First-principles data

According to r2SCAN, AuAgYLa (Amm2, no. 38) has an EFG V_zz (Au) of -18.5 ×10²¹ V/m², an EFG asymmetry parameter η at the Au site of 0.39, an unsigned quadrupole coupling constant (QCC) of Au of 245 MHz and a highest pure quadrupole resonance frequency of gold of 126 MHz.
At the r²SCAN+U level, OsNiAcO6 (P312, no. 149) shows an EFG V_zz (Ac) of -2.75 ×10²¹ V/m² and an EFG asymmetry parameter η at the Ac site of 0.00.
At the r2SCAN level, ScHfIrAu (P4mm) shows an EFG V_zz (Au) of 1.41 ×10²¹ V/m², an EFG asymmetry parameter η at the Au site of 0.00, an unsigned quadrupole coupling constant (QCC) of Au of 18.7 MHz and a highest pure quadrupole resonance frequency of gold of 9.35 MHz.
At the r2SCAN level, AuNiHf (I4mm, no. 107) shows an EFG V_zz (Hf) of 2.33 ×10²¹ V/m², an EFG asymmetry parameter η at the Hf site of 0.00, an unsigned quadrupole coupling constant (QCC) of Hf of 190 MHz and a highest pure quadrupole resonance frequency of hafnium of 40.7 MHz.
According to r2SCAN, Hg2CaTeO6 (R-3, no. 148) has an EFG V_zz (Hg) of 42.3 ×10²¹ V/m² and an EFG asymmetry parameter η at the Hg site of 0.00.
At the r2SCAN level, Al3Au2PtZrHf2 (Amm2, no. 38) shows an EFG V_zz (Pt) of -9.49 ×10²¹ V/m², an EFG asymmetry parameter η at the Pt site of 0.07, an EFG V_zz (Au) of -16.2 ×10²¹ V/m² and an EFG asymmetry parameter η at the Au site of 0.12.
According to r2SCAN, Sn6AuSr2 (Amm2, no. 38) has an EFG V_zz (Au) of -9.05 ×10²¹ V/m², an EFG asymmetry parameter η at the Au site of 0.20, an unsigned quadrupole coupling constant (QCC) of Au of 120 MHz and a highest pure quadrupole resonance frequency of gold of 60.3 MHz.
At the r2SCAN level, Au2Pd3V2 (P-1, no. 2) shows an EFG V_zz (Au) of 4.51 ×10²¹ V/m² and an EFG asymmetry parameter η at the Au site of 0.79.
At the r2SCAN level, SrPtAu (Imma) shows an EFG V_zz (Pt) of -24.8 ×10²¹ V/m² and an EFG asymmetry parameter η at the Pt site of 0.07.
At the r2SCAN level, Au2Pd5Mg (Pbam, no. 55) shows an EFG V_zz (Au) of -5.50 ×10²¹ V/m² and an EFG asymmetry parameter η at the Au site of 0.20.
At the r2SCAN level, ZnAuNiNb (P4mm, no. 99) shows an EFG V_zz (Nb) of 0.06 ×10²¹ V/m², an unsigned quadrupole coupling constant (QCC) of Nb of 0.460 MHz and a highest pure quadrupole resonance frequency of niobium of 0.077 MHz.
According to r2SCAN, GaCuPt6 (Fm-3m, no. 225) has an EFG V_zz (Pt) of -8.80 ×10²¹ V/m² and an EFG asymmetry parameter η at the Pt site of 0.39.
According to r2SCAN, Ir2La3Si4 (C2/m, no. 12) has an EFG V_zz (Ir) of 29.5 ×10²¹ V/m², an EFG asymmetry parameter η at the Ir site of 0.77, an unsigned quadrupole coupling constant (QCC) of Ir of 581 MHz and a highest pure quadrupole resonance frequency of iridium of 318 MHz.
At the r2SCAN level, AuRhHf (I4mm, no. 107) shows an EFG V_zz (Au) of -25.8 ×10²¹ V/m², an EFG asymmetry parameter η at the Au site of 0.00, an unsigned quadrupole coupling constant (QCC) of Au of 341 MHz and a highest pure quadrupole resonance frequency of gold of 171 MHz.
According to r2SCAN, AuY4C2Sb (P-6m2, no. 187) has an EFG V_zz (Au) of 30.4 ×10²¹ V/m², an EFG asymmetry parameter η at the Au site of 0.00, an unsigned quadrupole coupling constant (QCC) of Au of 402 MHz and a highest pure quadrupole resonance frequency of gold of 201 MHz.
At the r2SCAN level, IrLaSr2Ba (P4/mmm, no. 123) shows an EFG V_zz (Ir) of 22.9 ×10²¹ V/m², an EFG asymmetry parameter η at the Ir site of 0.00, an unsigned quadrupole coupling constant (QCC) of Ir of 453 MHz and a highest pure quadrupole resonance frequency of iridium of 226 MHz.
According to r2SCAN, ZnCaSr2Ba (P4/mmm, no. 123) has an EFG V_zz (Zn) of -0.73 ×10²¹ V/m², an EFG asymmetry parameter η at the Zn site of 0.00, an unsigned quadrupole coupling constant (QCC) of Zn of 2.15 MHz and a highest pure quadrupole resonance frequency of zinc of 0.644 MHz.
At the r2SCAN level, AuNaF4 (I4/mcm, no. 140) shows an EFG V_zz (Au) of -23.6 ×10²¹ V/m² and an EFG asymmetry parameter η at the Au site of 0.03.
According to r2SCAN, PtZrMg2 (Cmcm, no. 63) has an EFG V_zz (Pt) of 5.41 ×10²¹ V/m² and an EFG asymmetry parameter η at the Pt site of 0.86.
At the r2SCAN level, AuRhCa (Imma, no. 74) shows an EFG V_zz (Au) of -31.3 ×10²¹ V/m², an EFG asymmetry parameter η at the Au site of 0.07, an unsigned quadrupole coupling constant (QCC) of Au of 414 MHz and a highest pure quadrupole resonance frequency of gold of 207 MHz.
According to r2SCAN, Ba4Ag (I4/m) has an EFG V_zz (Ba) of -3.46 ×10²¹ V/m², an EFG asymmetry parameter η at the Ba site of 0.81, an unsigned quadrupole coupling constant (QCC) of Ba of 19.8 MHz, a highest pure quadrupole resonance frequency of barium of 10.9 MHz, an EFG V_zz (Ag) of -1.08 ×10²¹ V/m² and an EFG asymmetry parameter η at the Ag site of 0.00.
According to r2SCAN, Ga2IrY (Cmcm, no. 63) has an EFG V_zz (Ir) of 11.6 ×10²¹ V/m², an EFG asymmetry parameter η at the Ir site of 0.68, an unsigned quadrupole coupling constant (QCC) of Ir of 228 MHz and a highest pure quadrupole resonance frequency of iridium of 123 MHz.
At the r²SCAN+rVV10 level, AuCuSr2Sb2 (P-6m2, no. 187) shows an EFG V_zz (Au) of 45.6 ×10²¹ V/m², an EFG asymmetry parameter η at the Au site of 0.00, an unsigned quadrupole coupling constant (QCC) of Au of 604 MHz and a highest pure quadrupole resonance frequency of gold of 302 MHz.
At the r2SCAN level, Ag2AuF (P4/mmm) shows an EFG V_zz (Au) of 6.68 ×10²¹ V/m², an EFG asymmetry parameter η at the Au site of 0.00, an unsigned quadrupole coupling constant (QCC) of Au of 88.4 MHz and a highest pure quadrupole resonance frequency of gold of 44.2 MHz.